Computed values

At the PBEsol level, ordered Hf0.5Zr0.5O2 (space group I41/a, No. 88) (under uniaxial strain of +1.2% in the [001] direction) shows a volume per atom of 11.0 Å^3/atom.

According to PBEsol, FeCu3 (space group P4/mmm, No. 123) (-1.2% (001) biaxial strain) has a volume per atom of 11.4 Å^3/atom.

At the GFN1-xTB (tight binding) level, WTiSSe3 (space group P3m1) shows a volume per atom of 18.3 Å^3/atom.

At the r2SCAN level, Na3In2CoO6 (space group C2/m) shows a volume per atom of 11.4 Å^3/atom.

At the PET-MAD-S 1.6 (machine-learned potential) level, Na5AgF6 (space group P2/m) (+2.4% uniaxial strain along [100]) shows a volume per atom of 12.8 Å^3/atom.

According to PBE, Nb2SiN (space group P4/mmm, No. 123) has a volume per atom of 14.0 Å^3/atom.

According to PBEsol, CuAu-ordered Ga2SbAs (space group P-4m2) (-0.8% biaxial strain in the (100) plane) has a volume per atom of 25.5 Å^3/atom.

At the PET-OMat-S (machine-learned potential) level, NbW (space group R-3m, No. 166) shows a volume per atom of 17.6 Å^3/atom.